With r2SCAN, we obtain for PdPt2Ga2 (space group R-3m) an unscreened Drude plasma energy of 6.12 eV, a minimum unscreened plasma energy over polarizations of 4.73 eV, an energy of the lowest-lying plasmon of 12.88 eV, a plasmonic quality factor −ε1/ε2 at 633 nm of 0.55, a percentage of solar radiation absorbed by an opaque slab of 38 % and a daylight transmittance of a 10 nm film of 35 %.
With r2SCAN, we obtain for B2Rh9Sn3Y3 (space group P-62m, hexagonal) an unscreened Drude plasma energy of 3.08 eV, a minimum unscreened plasma energy over polarizations of 2.27 eV, an energy of the lowest-lying plasmon of 12.20 eV, a percentage of solar radiation absorbed by an opaque slab of 46 %, a daylight transmittance of a 10 nm film of 24 % and a width of the hyperbolic region of 0.00 eV.
Calculations on Ca2Ni3RuGe4 (space group P-4m2) with r2SCAN yield an unscreened Drude plasma energy of 4.13 eV, a minimum unscreened plasma energy over polarizations of 3.23 eV, an energy of the lowest-lying plasmon of 16.03 eV, a plasmonic quality factor −ε1/ε2 at 633 nm of 0.45, a percentage of solar radiation absorbed by an opaque slab of 40 % and a daylight transmittance of a 10 nm film of 33 %.
Calculations on AlPtYb (space group Pnma, orthorhombic) with r2SCAN yield an unscreened Drude plasma energy of 3.15 eV, a minimum unscreened plasma energy over polarizations of 2.02 eV, an energy of the lowest-lying plasmon of 15.42 eV, a plasmonic quality factor −ε1/ε2 at 633 nm of 0.45, a percentage of solar radiation absorbed by an opaque slab of 38 % and a daylight transmittance of a 10 nm film of 33 %.
Calculations on MoTaW (space group P3m1, trigonal) with r2SCAN yield an unscreened Drude plasma energy of 7.03 eV, a minimum unscreened plasma energy over polarizations of 6.89 eV, an energy of the lowest-lying plasmon of 10.58 eV, a plasmonic quality factor −ε1/ε2 at 633 nm of 0.08, a percentage of solar radiation absorbed by an opaque slab of 35 % and a daylight transmittance of a 10 nm film of 18 %.
Calculations on Ge4La2NiPd (space group Amm2, orthorhombic) with r2SCAN yield an unscreened Drude plasma energy of 4.17 eV, a minimum unscreened plasma energy over polarizations of 2.88 eV, an energy of the lowest-lying plasmon of 14.39 eV, a percentage of solar radiation absorbed by an opaque slab of 45 %, a daylight transmittance of a 10 nm film of 29 % and a width of the hyperbolic region of 0.00 eV.
With r2SCAN+rVV10, we obtain for In3Te4Y (space group R-3m, rhombohedral) an unscreened Drude plasma energy of 1.76 eV, a minimum unscreened plasma energy over polarizations of 1.00 eV, an energy of the lowest-lying plasmon of 14.03 eV, a percentage of solar radiation absorbed by an opaque slab of 58 %, a daylight transmittance of a 10 nm film of 31 % and a width of the hyperbolic region of 0.00 eV.
Calculations on V2MnCoIr2Al2 (space group P-4m2) with r2SCAN yield an unscreened Drude plasma energy of 3.28 eV, a minimum unscreened plasma energy over polarizations of 3.11 eV, an energy of the lowest-lying plasmon of 20.00 eV, a percentage of solar radiation absorbed by an opaque slab of 47 %, a daylight transmittance of a 10 nm film of 22 % and a width of the hyperbolic region of 0.00 eV.
With r2SCAN, we obtain for Ag2SbSc (space group P4/mmm, tetragonal) an unscreened Drude plasma energy of 3.95 eV, a minimum unscreened plasma energy over polarizations of 2.65 eV, an energy of the lowest-lying plasmon of 12.91 eV, a percentage of solar radiation absorbed by an opaque slab of 45 %, a daylight transmittance of a 10 nm film of 24 % and a width of the hyperbolic region of 0.00 eV.
With r2SCAN, we obtain for Cu3Ge4IrSr2 (space group P-4m2, tetragonal) an unscreened Drude plasma energy of 5.09 eV, a minimum unscreened plasma energy over polarizations of 2.73 eV, an energy of the lowest-lying plasmon of 14.40 eV, a plasmonic quality factor −ε1/ε2 at 633 nm of 0.91, a percentage of solar radiation absorbed by an opaque slab of 36 % and a daylight transmittance of a 10 nm film of 44 %.
Calculations on AlCuRu (space group Cmmm, orthorhombic) with r2SCAN yield an unscreened Drude plasma energy of 4.51 eV, a minimum unscreened plasma energy over polarizations of 3.24 eV, an energy of the lowest-lying plasmon of 19.08 eV, a plasmonic quality factor −ε1/ε2 at 633 nm of 0.01, a percentage of solar radiation absorbed by an opaque slab of 42 % and a daylight transmittance of a 10 nm film of 23 %.
With r2SCAN, we obtain for AsFe8 (space group I4/mmm, tetragonal) an unscreened Drude plasma energy of 4.05 eV, a minimum unscreened plasma energy over polarizations of 3.67 eV, an energy of the lowest-lying plasmon of 18.20 eV, a plasmonic quality factor −ε1/ε2 at 633 nm of 0.19, a percentage of solar radiation absorbed by an opaque slab of 37 % and a daylight transmittance of a 10 nm film of 23 %.
Calculations on CuInMg2 (space group I4/mmm, tetragonal) with r2SCAN yield an unscreened Drude plasma energy of 7.89 eV, a minimum unscreened plasma energy over polarizations of 7.72 eV, an energy of the lowest-lying plasmon of 12.38 eV, a plasmonic quality factor −ε1/ε2 at 633 nm of 1.1, a percentage of solar radiation absorbed by an opaque slab of 17 % and a daylight transmittance of a 10 nm film of 19 %.
With r2SCAN, we obtain for CRhV2 (space group R3m, rhombohedral) an unscreened Drude plasma energy of 4.06 eV, a minimum unscreened plasma energy over polarizations of 2.59 eV, an energy of the lowest-lying plasmon of 11.84 eV, a plasmonic quality factor −ε1/ε2 at 633 nm of 0.31, a percentage of solar radiation absorbed by an opaque slab of 33 % and a daylight transmittance of a 10 nm film of 14 %.
With r2SCAN, we obtain for C2Nb3Sn2Zr (space group P3m1, trigonal) an unscreened Drude plasma energy of 4.84 eV, a minimum unscreened plasma energy over polarizations of 2.94 eV, an energy of the lowest-lying plasmon of 17.92 eV, a percentage of solar radiation absorbed by an opaque slab of 42 %, a daylight transmittance of a 10 nm film of 30 % and a width of the hyperbolic region of 0.00 eV.
Calculations on NbRh4Zn3 (space group P4/mmm, tetragonal) with r2SCAN yield an unscreened Drude plasma energy of 3.71 eV, a minimum unscreened plasma energy over polarizations of 3.51 eV, an energy of the lowest-lying plasmon of 13.98 eV, a percentage of solar radiation absorbed by an opaque slab of 44 %, a daylight transmittance of a 10 nm film of 15 % and a width of the hyperbolic region of 0.00 eV.
Calculations on Ag2PtSc (space group I4/mmm, tetragonal) with r2SCAN yield an unscreened Drude plasma energy of 4.69 eV, a minimum unscreened plasma energy over polarizations of 4.09 eV, an energy of the lowest-lying plasmon of 9.97 eV, a percentage of solar radiation absorbed by an opaque slab of 49 %, a daylight transmittance of a 10 nm film of 22 % and a width of the hyperbolic region of 0.00 eV.
Calculations on HfP4V6 (space group P-6m2, hexagonal) with r2SCAN yield an unscreened Drude plasma energy of 2.14 eV, a minimum unscreened plasma energy over polarizations of 1.89 eV, an energy of the lowest-lying plasmon of 21.24 eV, a percentage of solar radiation absorbed by an opaque slab of 43 %, a daylight transmittance of a 10 nm film of 20 % and a width of the hyperbolic region of 0.00 eV.
Calculations on LaAg6Zn2 (space group P4/mmm) with r2SCAN yield an unscreened Drude plasma energy of 4.81 eV, a minimum unscreened plasma energy over polarizations of 4.51 eV, an energy of the lowest-lying plasmon of 7.99 eV, a plasmonic quality factor −ε1/ε2 at 633 nm of 1.5, a percentage of solar radiation absorbed by an opaque slab of 23 % and a daylight transmittance of a 10 nm film of 34 %.
With r2SCAN, we obtain for Al2PtZr2 (space group P4/mbm, tetragonal) an unscreened Drude plasma energy of 2.07 eV, a minimum unscreened plasma energy over polarizations of 1.83 eV, an energy of the lowest-lying plasmon of 16.07 eV, a percentage of solar radiation absorbed by an opaque slab of 47 %, a daylight transmittance of a 10 nm film of 20 % and a width of the hyperbolic region of 0.00 eV.
Calculations on Al3Ge3Sc (space group R-3, rhombohedral) with r2SCAN yield an unscreened Drude plasma energy of 2.14 eV, a minimum unscreened plasma energy over polarizations of 1.87 eV, an energy of the lowest-lying plasmon of 15.75 eV, a percentage of solar radiation absorbed by an opaque slab of 52 %, a daylight transmittance of a 10 nm film of 21 % and a width of the hyperbolic region of 0.00 eV.
Calculations on La2RhGe6 (space group P-3m1) with r2SCAN yield an unscreened Drude plasma energy of 4.37 eV, a minimum unscreened plasma energy over polarizations of 3.69 eV, an energy of the lowest-lying plasmon of 15.25 eV, a plasmonic quality factor −ε1/ε2 at 633 nm of 0.01, a percentage of solar radiation absorbed by an opaque slab of 37 % and a daylight transmittance of a 10 nm film of 15 %.
Calculations on GaNSc2Ti (space group P4/mmm, tetragonal) with r2SCAN yield an unscreened Drude plasma energy of 2.86 eV, a minimum unscreened plasma energy over polarizations of 2.65 eV, an energy of the lowest-lying plasmon of 15.33 eV, a percentage of solar radiation absorbed by an opaque slab of 52 %, a daylight transmittance of a 10 nm film of 19 % and a width of the hyperbolic region of 0.00 eV.
With r2SCAN, we obtain for InPdSc (space group P-62m, hexagonal) an unscreened Drude plasma energy of 3.52 eV, a minimum unscreened plasma energy over polarizations of 2.76 eV, an energy of the lowest-lying plasmon of 11.70 eV, a plasmonic quality factor −ε1/ε2 at 633 nm of 0.26, a percentage of solar radiation absorbed by an opaque slab of 44 % and a daylight transmittance of a 10 nm film of 27 %.
With r2SCAN, we obtain for Ag4Au2Pd3 (space group C2/m, monoclinic) an unscreened Drude plasma energy of 5.81 eV, a minimum unscreened plasma energy over polarizations of 5.13 eV, a plasmonic quality factor −ε1/ε2 at 633 nm of 0.49, a percentage of solar radiation absorbed by an opaque slab of 34 %, a daylight transmittance of a 10 nm film of 31 % and a width of the hyperbolic region of 0.00 eV.
Calculations on Cu4Ge3SbSr2 (space group P-4m2, tetragonal) with r2SCAN yield an unscreened Drude plasma energy of 4.53 eV, a minimum unscreened plasma energy over polarizations of 3.73 eV, an energy of the lowest-lying plasmon of 13.50 eV, a plasmonic quality factor −ε1/ε2 at 633 nm of 0.68, a percentage of solar radiation absorbed by an opaque slab of 38 % and a daylight transmittance of a 10 nm film of 52 %.
With r2SCAN, we obtain for Rh5Sc4Zr (space group P4/mmm, tetragonal) an unscreened Drude plasma energy of 4.27 eV, a minimum unscreened plasma energy over polarizations of 4.02 eV, an energy of the lowest-lying plasmon of 10.91 eV, a plasmonic quality factor −ε1/ε2 at 633 nm of 0.39, a percentage of solar radiation absorbed by an opaque slab of 42 % and a daylight transmittance of a 10 nm film of 43 %.
Calculations on Ag5Se2Te (space group I4/mmm, tetragonal) with r2SCAN+rVV10 yield an unscreened Drude plasma energy of 2.95 eV, a minimum unscreened plasma energy over polarizations of 2.77 eV, an energy of the lowest-lying plasmon of 11.17 eV, a percentage of solar radiation absorbed by an opaque slab of 61 %, a daylight transmittance of a 10 nm film of 46 % and a width of the hyperbolic region of 0.00 eV.
Calculations on Au6Cu (space group R-3m, rhombohedral) with r2SCAN yield an unscreened Drude plasma energy of 8.68 eV, a minimum unscreened plasma energy over polarizations of 8.60 eV, a plasmonic quality factor −ε1/ε2 at 633 nm of 2.4, a percentage of solar radiation absorbed by an opaque slab of 18 %, a daylight transmittance of a 10 nm film of 48 % and a width of the hyperbolic region of 0.00 eV.
With r2SCAN, we obtain for IrSc2Zn (space group P4/mmm, tetragonal) an unscreened Drude plasma energy of 4.49 eV, a minimum unscreened plasma energy over polarizations of 4.04 eV, an energy of the lowest-lying plasmon of 14.10 eV, a percentage of solar radiation absorbed by an opaque slab of 45 %, a daylight transmittance of a 10 nm film of 30 % and a width of the hyperbolic region of 0.00 eV.
With r2SCAN, we obtain for Sr2Pd4BiSb3 (space group P-4m2) an unscreened Drude plasma energy of 3.82 eV, a minimum unscreened plasma energy over polarizations of 2.55 eV, an energy of the lowest-lying plasmon of 12.46 eV, a plasmonic quality factor −ε1/ε2 at 633 nm of 1.0, a percentage of solar radiation absorbed by an opaque slab of 39 % and a daylight transmittance of a 10 nm film of 57 %.
Calculations on Ba2Ni3Si5 (space group Ibam, orthorhombic) with r2SCAN yield an unscreened Drude plasma energy of 2.34 eV, a minimum unscreened plasma energy over polarizations of 0.76 eV, an energy of the lowest-lying plasmon of 12.49 eV, a percentage of solar radiation absorbed by an opaque slab of 53 %, a daylight transmittance of a 10 nm film of 32 % and a width of the hyperbolic region of 0.32 eV.